First-principles data

According to r2SCAN, Ta2VB4C [P63/mmc] (remark: the magnetic order is undecided) has a net magnetization of 0.00 μ_B/atom. According to r2SCAN+rVV10, NaMn2AsTe [P2/m, monoclinic] has a formation energy of -0.63 eV atom⁻¹.